According to r2SCAN, Be3WN4 [P-43m] has a volume of 8.9 Å³/atom.
According to r²SCAN+rVV10, Se$_{3}$Si [P2$_{1}$, #4] has a computed band gap of 1.66 eV.
At the r²SCAN+rVV10 level, AgSiTe$_{2}$ [P4$_{3}$2$_{1}$2, #96] shows a volume of 29.5 Å³/atom.
At the r²SCAN+rVV10 level, F$_{6}$SbSc [Imm2, #44] shows a volume of 15.3 Å³/atom.